compound  case  functional  remark  result
gaseous 1,4-C6H4F2  name: 1,4-difluorobenzene  ωB97X-D3(BJ)  -  zero-point energy 2.312 eV
gaseous InMeEt  name: ethyl(methyl)indium  ωB97X-D3(BJ)  -  zero-point energy 2.697 eV
gaseous SnCl2Br⁻  singlet, anion of: bromodichlorotin  ωB97X-D3(BJ)  -  zero-point energy 0.068 eV
gaseous PtMe2(cod)⁺  doublet, cation of: (1,5-cyclooctadiene)dimethylplatinum  ωB97X-D3(BJ)  -  zero-point energy 7.014 eV
gaseous Cu(OAc)⁻  doublet, rearranged, anion of: (acetato)copper  ωB97X-D3(BJ)  -  zero-point energy 1.370 eV; lowest harmonic wavenumber 73 cm-1; highest harmonic wavenumber 3149 cm-1
gaseous GaMeF2  name: difluoro(methyl)gallium  ωB97X-D3(BJ)  -  zero-point energy 1.101 eV; lowest harmonic wavenumber 72 cm-1; highest harmonic wavenumber 3185 cm-1
gaseous In(O2CH)2⁺  singlet, cation of: bis(formato)indium  ωB97X-D3(BJ)  -  zero-point energy 1.321 eV
gaseous SnCpMe3⁻  doublet, rearranged, anion of: (cyclopentadienyl)trimethyltin  ωB97X-D3(BJ)  -  zero-point energy 5.112 eV
gaseous Ni(NH2)  name: amidonickel  ωB97X-D3(BJ)  -  zero-point energy 0.634 eV
gaseous Ru(allyl)I(CO)⁺  doublet, cation of: (allyl)(carbonyl)iodoruthenium  ωB97X-D3(BJ)  -  zero-point energy 2.222 eV
gaseous SiMe3(dmae)⁺  doublet, cation of: (2-dimethylaminoethoxy)trimethylsilane  ωB97X-D3(BJ)  -  zero-point energy 6.969 eV
gaseous Al(SiH3)Cl2  name: dichloro(silyl)aluminium  ωB97X-D3(BJ)  -  zero-point energy 0.768 eV; lowest harmonic wavenumber 34 cm-1; highest harmonic wavenumber 2254 cm-1
gaseous GaH3(OH2)  name: aquatrihydridogallium  ωB97X-D3(BJ)  -  zero-point energy 1.228 eV; lowest harmonic wavenumber 93 cm-1; highest harmonic wavenumber 3919 cm-1
gaseous GaCl(OH2)  name: aquachlorogallium  ωB97X-D3(BJ)  -  zero-point energy 0.682 eV; lowest harmonic wavenumber 149 cm-1; highest harmonic wavenumber 3908 cm-1
gaseous InF(NH2)⁺  singlet, cation of: amidofluoroindium  ωB97X-D3(BJ)  -  zero-point energy 0.738 eV; lowest harmonic wavenumber 147 cm-1; highest harmonic wavenumber 3617 cm-1
gaseous OsBr2⁺  sextet, cation of: osmium dibromide  ωB97X-D3(BJ)  -  zero-point energy 0.042 eV
gaseous SnH3(SMe)  name: trihydrido(methanethiolato)tin  ωB97X-D3(BJ)  -  zero-point energy 1.633 eV
gaseous Rh(cod)⁺  singlet, cation of: (1,5-cyclooctadiene)rhodium  ωB97X-D3(BJ)  -  zero-point energy 5.034 eV
gaseous SiF3(OAc)  name: (acetato)trifluorosilane  ωB97X-D3(BJ)  -  zero-point energy 1.693 eV
gaseous GeMeF⁺  doublet, cation of: fluoro(methyl)germanium  ωB97X-D3(BJ)  -  zero-point energy 1.017 eV; lowest harmonic wavenumber 108 cm-1; highest harmonic wavenumber 3226 cm-1
gaseous TiCl3(NSi2H6)⁺  doublet, cation of: trichloro(disilylamido)titanium  ωB97X-D3(BJ)  the ion is at best metastable  zero-point energy 1.651 eV
gaseous AlCpCl2⁺  doublet, cation of: dichloro(cyclopentadienyl)aluminium  ωB97X-D3(BJ)  -  zero-point energy 2.356 eV
gaseous Se(SMe)2⁺  doublet, cation of: bis(methanethiolato)selenium  ωB97X-D3(BJ)  -  zero-point energy 2.160 eV
gaseous GaClBr2⁺  doublet, cation of: dibromochlorogallium  ωB97X-D3(BJ)  -  zero-point energy 0.085 eV